Computed values

formula, space group, system, functional, remark, result
Rb2H2Te, C2/c, -, PBEsol, -, electron effective mass 0.89 m_e
intermetallic HfTiAu10Zn8, I4/mmm, -, r2SCAN, "doubtful: the k-mesh, or the interpolation on it, may be too coarse", lattice constant a 4.415 Å; lattice constant c 33.14 Å
WRu3CoSi5 (tungsten ruthenium cobalt silicide), P4mm, -, SG4, -, density of states within about 0.4 eV of the Fermi level 0.472 states/eV per atom
HfZr5Ru4, P4/mmm, -, r²SCAN+SOC, doubtful: it includes the strain energy of another functional's geometry, formation energy -0.57 eV/atom
Cs3Rb2CuSb2 (cesium rubidium copper antimonide), R-3m, "(11-20) surface, film thickness 12.5 Å", HSE06, -, theoretical band gap 0.78 eV
intermetallic Pd9CuIn2, P4/mmm, "V_Pd^{0} (site 4 of 4), 24-site supercell", PBEsol, -, density of states within about 0.4 eV of the Fermi level 0.798 states/eV per atom
La2Ir4InAs3 (lanthanum iridium indium arsenide), P-4m2, "V_As^{0} (5-fold site), supercell size: 30 atoms, reference: pure elements", PET-OMat-S (machine-learned potential), -, formation energy 3.04 eV
Rb4I3BrF4, Amm2, -, r²SCAN-L, doubtful: it includes the strain energy of another functional's geometry, formation energy -1.94 eV/atom
Zn3SSe2, I-4m2, "As_Se, 1 out of 10", r²SCAN50, -, theoretical gap between filled and empty levels 3.012 eV; net spin moment of the cell 1 μB; largest spin moment on one atom 0.327 μB
LuAlSi (lutetium aluminum silicide), Cmcm, -, N12, -, density of states within about 0.2 eV of the Fermi level 0.278 states/eV per atom
Sc6AsS5, C2/m, "(010) surface, 5.5 Å film", PBEsol, -, surface energy 1.18 J/m2
Pb3CdSSe3, Cm, "(010) surface, 6.3 Å film", HLE16, -, ionization potential 5.64 eV
intermetallic La2AgCu3Al4, P-4m2, -, PBEsol, -, density of states within about 0.4 eV of the Fermi level 0.658 states/eV per atom
La5YSb6, C2/m, "neutral Sb interstitial, 36-atom cell, from the pure elements", PBEsol, -, formation energy 2.40 eV
GdHg, Pm-3m, "(110) surface, 10.4 Å film", HSE06, -, density of states within about 0.2 eV of the Fermi level 0.701 states/eV per atom; spin polarisation near the Fermi level 12.42 %; largest spin moment on one atom 7.450 μB
La2Pt3NiSi4 (lanthanum platinum nickel silicide), P-4m2, -, BEEF-vdW, -, density of states within about 0.4 eV of the Fermi level 0.555 states/eV per atom
Bi2Al4O9 (bismuth aluminum oxide), Pbam, "Cr_Al (4-fold site), 1 out of 8", r2SCAN, -, theoretical widest gap near the Fermi level 1.014 eV; theoretical gap between filled and empty levels 1.014 eV
Ta3W2Mo, Cmmm, -, HLE17, -, density of states within about 0.4 eV of the Fermi level 0.734 states/eV per atom
intermetallic Y3Pd8Cu, Cm, "C_i^{0}, 36-site supercell", HSE06, -, density of states within about 0.4 eV of the Fermi level 0.313 states/eV per atom
FeRh2S4, I41/amd, "Cr substituting for Fe, 1 in 4", PBEsol, doubtful, lattice constant a 6.810 Å; lattice constant c 9.650 Å; mean distance from the doped site to its 4 nearest neighbours 2.210 Å; change in volume per atom 4.191 %
Ag5Ge2O6, P-31m, "neutral Ag vacancy (10-fold site), 39-atom cell, from the pure elements", r2SCAN, -, formation energy -0.45 eV
HfNi2Si2 (hafnium nickel silicide), P4/nmm, -, PET-OMat-S (machine-learned potential), -, volume 13.5 Å³/atom
Y2Cr2C3 (yttrium chromium carbide), C2/m, "(010) surface, film thickness 6.7 Å", HSE06, -, density of states within about 0.2 eV of the Fermi level 0.373 states/eV per atom
AlSb (aluminum antimonide), -, "W_Al, 1 out of 27", LDA, doubtful: it includes the strain energy of another functional's geometry, substitution energy 4.39 eV